Calculated properties

6-atom Ta cluster on bare θ-TaN(0001), ending in Ta, adsorbed without reacting with the surface by DFT (PBEsol) (remark: the same calculation in r2SCAN+rVV10 missed its lab check; a larger cell may hold a lower, longer shape) → energy of the heaped or upright form less the flat-lying form -0.26 eV
Sn_2 on NH-terminated TiN(111), NH filling every site of the next N layer, adsorbed without reacting with the surface by r²SCAN+rVV10 (remark: this method missed its lab check; an idealized termination) → energy of the heaped or upright form less the flat-lying form 0.58 eV
Sb_4 cluster supported on a WSe2 monolayer, adsorbed without reacting with the surface by rev-vdW-DF2 (remark: the same calculation in r2SCAN+rVV10 missed its lab check) → energy of the heaped or upright form less the flat-lying form -1.68 eV
Sn4/H-Si(111), with one H on every top Si atom, adsorbed without reacting with the surface by r²SCAN+rVV10 (remark: this method missed its lab check; rests on an intact structure that is metastable against reacting with the surface; the flat form isn't level) → energy of the heaped or upright form less the flat-lying form 0.22 eV
Mn_2 cluster supported on a MoS2 monolayer, adsorbed without reacting with the surface by rev-vdW-DF2 (remark: the same calculation in r2SCAN+rVV10 missed its lab check; rests on an intact structure that is metastable against reacting with the surface) → energy of the heaped or upright form less the flat-lying form 0.40 eV
4-atom Ir nanocluster on ML h-BN, adsorbed without reacting with the surface by r²SCAN+rVV10 (remark: this method missed its lab check; the flat form may be barely stable, or a saddle; the flat form isn't level) → energy of the heaped or upright form less the flat-lying form -0.94 eV
Cu_5 cluster on the clean TaC(100) surface, adsorbed without reacting with the surface by RPBE (remark: the same calculation in r2SCAN+rVV10 missed its lab check) → energy of the heaped or upright form less the flat-lying form -0.17 eV
5-atom Sb cluster on the bare m-HfO2(-111) surface, adsorbed without reacting with the surface by rev-vdW-DF2 (remark: the same calculation in r2SCAN+rVV10 missed its lab check) → energy of the heaped or upright form less the flat-lying form -0.13 eV
Ag_2 on graphene, adsorbed without reacting with the surface by rev-vdW-DF2 (remark: the same calculation in r2SCAN+rVV10 missed its lab check) → energy of the heaped or upright form less the flat-lying form -0.09 eV
a 4-atom Ag cluster on hydroxylated α-Al2O3(0001), with 15.3 bridging OH per nm², unreacted with the surface by r²SCAN+rVV10 (remark: this method missed its lab check; the flat form isn't level) → energy of the heaped or upright form less the flat-lying form -0.10 eV
5-atom molybdenum cluster on the bare (110) surface of rutile TiO2, adsorbed without reacting with the surface by DFT (PBEsol) (remark: the same calculation in r2SCAN+rVV10 missed its lab check; depends on the slab's thickness; the flat form isn't level) → energy of the heaped or upright form less the flat-lying form -1.65 eV
W_5 cluster supported on a WS2 monolayer, adsorbed without reacting with the surface by rev-vdW-DF2 (remark: the same calculation in r2SCAN+rVV10 missed its lab check; rests on an intact structure that is metastable against reacting with the surface) → energy of the heaped or upright form less the flat-lying form -2.31 eV
Au3 cluster on Ir(111), adsorbed without reacting with the surface by DFT (PBEsol) (remark: the same calculation in r2SCAN+rVV10 missed its lab check) → energy of the heaped or upright form less the flat-lying form 0.65 eV
cluster of 3 Ta atoms on α-cristobalite SiO2(101) with 4.9 surface F per nm², adsorbed without reacting with the surface by DFT (PBEsol) (remark: the same calculation in r2SCAN+rVV10 missed its lab check; rests on an intact structure that is metastable against reacting with the surface; the flat form isn't level) → energy of the heaped or upright form less the flat-lying form 0.40 eV
Mn6 cluster on Cu(111), adsorbed without reacting with the surface by DFT (PBEsol) (remark: the same calculation in r2SCAN+rVV10 missed its lab check) → energy of the heaped or upright form less the flat-lying form 0.45 eV
Ir_4 cluster on the clean TiC(100) surface, adsorbed without reacting with the surface by r²SCAN+rVV10 (remark: this method missed its lab check) → energy of the heaped or upright form less the flat-lying form 1.00 eV
Ni_n cluster (n = 6) adsorbed on a 1T-phase HfS2 monolayer, adsorbed without reacting with the surface by rev-vdW-DF2 (remark: the same calculation in r2SCAN+rVV10 missed its lab check; a larger cell may hold a lower, longer shape; rests on an intact structure that is metastable against reacting with the surface; the flat form isn't level) → energy of the heaped or upright form less the flat-lying form 0.71 eV
a 2-atom Ir cluster on Co(0001), unreacted with the surface by r²SCAN+rVV10 (remark: this method missed its lab check) → energy of the heaped or upright form less the flat-lying form 3.04 eV
In6 cluster on W(110), adsorbed without reacting with the surface by DFT (PBEsol) (remark: the same calculation in r2SCAN+rVV10 missed its lab check; a larger cell may hold a lower, longer shape) → energy of the heaped or upright form less the flat-lying form 1.08 eV
Cu_2 cluster on the clean InP(110) surface, adsorbed without reacting with the surface by r²SCAN+rVV10 (remark: this method missed its lab check; rests on an intact structure that is metastable against reacting with the surface) → energy of the heaped or upright form less the flat-lying form 0.94 eV
a 5-atom Pd cluster on Ru(0001), unreacted with the surface by RPBE (remark: the same calculation in r2SCAN+rVV10 missed its lab check) → energy of the heaped or upright form less the flat-lying form 1.18 eV
6-atom copper cluster on oxygen-covered Mo(110) (1/2 monolayer, three-fold hollows, 2×1), adsorbed without reacting with the surface by r²SCAN+rVV10 (remark: this method missed its lab check; a larger cell may hold a lower, longer shape) → energy of the heaped or upright form less the flat-lying form 0.26 eV
Au_3 cluster on the clean AlN(10-10) surface, adsorbed without reacting with the surface by rev-vdW-DF2 (remark: the same calculation in r2SCAN+rVV10 missed its lab check) → energy of the heaped or upright form less the flat-lying form 0.58 eV
a 4-atom Ir cluster on bare NiAl(110), unreacted with the surface by r²SCAN+rVV10 (remark: this method missed its lab check; a larger cell may hold a lower, longer shape; rests on an intact structure that is metastable against reacting with the surface) → energy of the heaped or upright form less the flat-lying form 1.28 eV
Cu_6 cluster supported on a MoSe2 monolayer, adsorbed without reacting with the surface by HSE06+D3(BJ)//r²SCAN+rVV10 (remark: the same calculation in r2SCAN+rVV10 missed its lab check) → energy of the heaped or upright form less the flat-lying form -0.17 eV
Sn_3 cluster on the clean GaN(10-10) surface, adsorbed without reacting with the surface by DFT (PBEsol) (remark: the same calculation in r2SCAN+rVV10 missed its lab check) → energy of the heaped or upright form less the flat-lying form 1.25 eV
5-atom rhodium cluster supported on the bare (10-10) surface of wurtzite ZnO, adsorbed without reacting with the surface by DFT (PBEsol) (remark: the same calculation in r2SCAN+rVV10 missed its lab check; the flat form isn't level) → energy of the heaped or upright form less the flat-lying form 0.01 eV
Ag5 cluster on Al(111), adsorbed without reacting with the surface by DFT (PBEsol) (remark: the same calculation in r2SCAN+rVV10 missed its lab check) → energy of the heaped or upright form less the flat-lying form 0.58 eV
a 4-atom Ru cluster on monolayer 1T-SnS2, unreacted with the surface by r²SCAN+rVV10 (remark: this method missed its lab check; rests on an intact structure that is metastable against reacting with the surface; the flat form isn't level) → energy of the heaped or upright form less the flat-lying form 1.98 eV
W_2 on clean α-MoO3(010), adsorbed without reacting with the surface by DFT (PBEsol) (remark: the same calculation in r2SCAN+rVV10 missed its lab check; a much lower form may have been missed) → energy of the heaped or upright form less the flat-lying form 4.43 eV
Sn_4 cluster on the clean MgO(100) surface, adsorbed without reacting with the surface by rev-vdW-DF2 (remark: the same calculation in r2SCAN+rVV10 missed its lab check; the flat form isn't level) → energy of the heaped or upright form less the flat-lying form 1.55 eV
Rh_2 cluster on the clean RuAl(110) surface, adsorbed without reacting with the surface by DFT (PBEsol) (remark: the same calculation in r2SCAN+rVV10 missed its lab check) → energy of the heaped or upright form less the flat-lying form 3.31 eV